Calculated properties

When Sc2In4Te5S3 (space group Pm) is calculated with LDA (remark: doubtful: it includes the strain energy of another functional's geometry), the mixing enthalpy with respect to R-3m ScIn₂Te₄ and R-3m ScIn₂S₄ is 22.54 meV/atom.

When ordered ScIn₂Te₀.₅S₃.₅ (space group Pm, monoclinic) is calculated with LDA (remark: doubtful: it includes the strain energy of another functional's geometry), the mixing enthalpy with respect to R-3m ScIn₂Te₄ and R-3m ScIn₂S₄ is 3.032 meV/atom.